binary-encounter-Bethe (BEB) theory on G0W0 levels//ωB97X-D3(BJ) predicts that gaseous SOCl2 (name: thionyl chloride) (remark: not checked against measurements) has an electron energy at the ionization cross section maximum of 76 eV.